Calculated properties

According to DFT-r2SCAN, a regular C-C bond with added 2 H near the interface of SiO2 on the polar faces of 4H-SiC (model 4) (interface 1 (SiO₂ on the silicon face, (0001), of 4H-SiC), 1.1 Å into the 4H-SiC) (remark: one site in one model; a metastable level in HSE06; the defect moves or rebonds away from this site; the same calculation in HSE06 missed its lab check) has a trap energy ET − EV for the +2/+1 transition, with EV of 4H-SiC of 0.58 eV.